r2SCAN+rVV10 with HSE06 band edges gives a Pt_W center in 2H-WSe2 (best-case growth conditions for incorporation, μ_Pt = -1.33 eV and μ_W = -1.83 eV with the elemental standard states as zero) (remark: the defect may not keep this charge in a larger cell; not checked against measurements) an E_form at the VBM (q = -3) of 7.25 eV and an E_form at the VBM (q = -4) of 9.18 eV.
r2SCAN with HSE06 band edges gives a Fe_i center in zinc-blende SiC (dopant-favourable growth limit, μ_Fe − μ_Fe(elemental) = -0.1 eV) (remark: a lower state may be missing; not checked against measurements) an E_form at the VBM (q = +2) of 2.57 eV, an E_form at the VBM (q = 0) of 5.43 eV, an E_form at the VBM (q = -1) of 7.76 eV, an E_form at the VBM (q = -2) of 10.49 eV and a formation energy with the Fermi level at midgap of 4.80 eV.
r2SCAN with HSE06 band edges + a polaron self-interaction correction gives a Cu_Cd center in hawleyite (CdS) (best-case growth conditions for incorporation, μ_Cu = -0.2 eV and μ_Cd = -1.24 eV with the elemental standard states as zero) (remark: not checked against measurements) an E_form at the VBM (q = 0) of 0.48 eV and a formation energy with the Fermi level at midgap of 0.48 eV.
r2SCAN with HSE06 band edges predicts that an Ag_Ga center in CuAu-I GaAlAs2 (chemically ordered alloy, growth conditions giving the lowest formation energy, Δμ(Ag) = 0 eV, Δμ(Ga) = -0.9 eV with respect to elemental Ag and Ga) (remark: not checked against measurements) has an E_form at the VBM (q = 0) of 2.05 eV, an E_form at the VBM (q = -1) of 2.38 eV, an E_form at the VBM (q = -2) of 3.27 eV and a formation energy with the Fermi level at midgap of 1.43 eV.
r2SCAN+rVV10 with HSE06 band edges + a hydrogenic model with r2SCAN's band mass gives a Zn_Al center in In3AlAs4 (No. 215) (chemically ordered alloy, growth conditions giving the lowest formation energy, Δμ(Zn) = -0.2 eV, Δμ(Al) = -1.01 eV with respect to elemental Zn and Al) (remark: not checked against measurements) an E_form at the VBM (q = 0) of 0.64 eV.
r2SCAN with HSE06 band edges gives a Li_i center in BN (No. 216) (dopant-favourable growth limit, μ_Li − μ_Li(elemental) = -0.26 eV) (remark: a lower state may be missing; not checked against measurements) an E_form at the VBM (q = +1) of 1.83 eV and a formation energy with the Fermi level at midgap of 4.73 eV.
r2SCAN with HSE06 band edges predicts that a Sn_Hf center in HfSiO4 (No. 141) (best-case growth conditions for incorporation, μ_Sn = -3.41 eV and μ_Hf = -9.45 eV with the elemental standard states as zero) (remark: not checked against measurements) has an E_form at the VBM (q = 0) of 0.82 eV, an E_form at the VBM (q = -1) of 5.95 eV, an E_form at the VBM (q = -2) of 11.00 eV and a formation energy with the Fermi level at midgap of 0.82 eV.
r2SCAN+rVV10 with HSE06 band edges gives a Hf_Zn center in ZnTe (No. 216) (best-case growth conditions for incorporation, μ_Hf = -0.92 eV and μ_Zn = -0.06 eV with the elemental standard states as zero) (remark: the defect may not keep this charge in a larger cell; not checked against measurements) an E_form at the VBM (q = -3) of 9.69 eV.
HSE06 gives a N_F center in fluorite CaF2 (chemical potentials referenced to the elemental phases) (remark: not checked against measurements) an E_form at the VBM (q = 0) of 8.88 eV, an E_form at the VBM (q = -1) of 14.62 eV and an E_form at the VBM (q = -2) of 21.87 eV.
r2SCAN+rVV10 with HSE06 band edges predicts that a Na_Mo center in 2H-MoSe2 (best-case growth conditions for incorporation, μ_Na = -2 eV and μ_Mo = -2.23 eV with the elemental standard states as zero) (remark: not converged with the cell's size; not checked against measurements) has an E_form at the VBM (q = +1) of 4.31 eV.
r2SCAN with HSE06 band edges predicts that a Ta_i center in C-type Y2O3 (dopant-favourable growth limit, μ_Ta − μ_Ta(elemental) = 0 eV) (remark: a lower state may be missing; not checked against measurements) has an E_form at the VBM (q = +2) of -2.31 eV, an E_form at the VBM (q = +1) of 1.88 eV, an E_form at the VBM (q = 0) of 6.38 eV and an E_form at the VBM (q = -1) of 11.40 eV.
r2SCAN with HSE06 band edges predicts that a Ga_Al center in cubic AlAs (best-case growth conditions for incorporation, μ_Ga = 0 eV and μ_Al = -0.35 eV with the elemental standard states as zero) (remark: not checked against measurements) has an E_form at the VBM (q = 0) of 0.03 eV and a formation energy with the Fermi level at midgap of 0.03 eV.
r2SCAN with HSE06 band edges gives a P_i center in beta-Si3N4 (dopant-favourable growth limit, μ_P − μ_P(elemental) = 0 eV) (remark: a lower state may be missing; not checked against measurements) an E_form at the VBM (q = +2) of 1.89 eV, an E_form at the VBM (q = +1) of 3.49 eV, an E_form at the VBM (q = 0) of 5.98 eV, an E_form at the VBM (q = -1) of 9.19 eV, an E_form at the VBM (q = -2) of 13.56 eV and an E_form at the VBM (q = -3) of 17.73 eV.
r2SCAN with HSE06 band edges gives a Co_i center in ScAl7N8 (No. 8) (ordered alloy, at the chemical-potential limit that minimizes the defect formation energy, μ_Co = 0 eV referenced to the element) (remark: a lower state may be missing; not checked against measurements) an E_form at the VBM (q = +2) of -0.64 eV, an E_form at the VBM (q = +1) of 1.51 eV, an E_form at the VBM (q = 0) of 5.18 eV, an E_form at the VBM (q = -1) of 9.49 eV and a formation energy with the Fermi level at midgap of 4.18 eV.
r2SCAN with HSE06 band edges + a hydrogenic model with r2SCAN's band mass gives a Si_Ga center in GaAl7N8 (No. 8) (chemically ordered alloy, growth conditions giving the lowest formation energy, Δμ(Si) = -1.24 eV, Δμ(Ga) = 0 eV with respect to elemental Si and Ga) (remark: not checked against measurements) an E_form at the VBM (q = 0) of 2.40 eV.
r2SCAN+rVV10 with HSE06 band edges + a hydrogenic model with r2SCAN's band mass gives a Na_i center in zinc-blende InAs (dopant-favourable growth limit, μ_Na − μ_Na(elemental) = -0.7 eV) (remark: a lower state may be missing; not checked against measurements) an E_form at the VBM (q = 0) of 0.31 eV.